Computed values

| Compound | Symmetry | Case | Theory | Change in the relaxation volume on pairing [Å³] | Largest displacement of a host atom [Å] | Bader charge of Mg [e] | Shortest Mg-Cu distance [Å] | Displacement of Mg off the lattice site [Å] | Bader charge of Cl [e] |
|---|---|---|---|---|---|---|---|---|---|
| copper (Cu) | #225 | Mg-Cl pair (Mg on Cu's site and Cl on Cu's site), supercell of 108 sites, pair distance 3.57 Å, ideal sites 3.57 Å apart, 4 shared host neighbours | r2SCAN | 0.9 | 0.12 | 1.52 | 2.57 | 0.03 | -0.61 |